DFT results

MACE-MPA-0 (machine-learned potential) run on rhombohedral MoCoAl₁₀ (R3̄, No. 148), -1% uniaxial strain along [1-100] finished: energy difference ΔE with respect to the unstrained lattice = 0.603 meV atom⁻¹, uniaxial stress (+ tensile, − compressive) = -1.323 GPa
PBE+U run on Rb2Fe3ZrF12 (C2/m) finished: maximum atom-resolved spin moment = 3.780 μ_B
PET-MAD-S 1.6 (machine-learned potential) run on orthorhombic ordered Ga₀.₅Al₀.₅As₀.₅Sb₀.₅ (Pmm2, No. 25) finished: mean atomic volume = 25.9 Å^3/atom
PBEsol run on hexagonal beryllium (P6₃/mmc, No. 194), at 8 GPa finished: (ρλ)_c = 24.69 10⁻¹⁶ Ω m²
r2SCAN run on orthorhombic K₂TeOF₄ (Cmcm, No. 63) (remark: doubtful) finished: harmonic mean of the directional hole effective masses = 6.170 m_e
r2SCAN run on orthorhombic AlB₂N₃ (Cmc2₁, No. 36), -0.8% biaxial strain in the (010) plane finished: maximum distance from B to its first-shell neighbors = 1.631 Å, out-of-plane strain normal to (010) = 0.384 %
HSE06@PBE run on orthorhombic Ag₂Bi₂SO₃ (Imm2, No. 44) finished: theoretical smallest direct gap = 0.964 eV
PBE run on tetragonal Mn₂NiAg (P4/mmm, No. 123) finished: ΔE_f = 0.12 eV per atom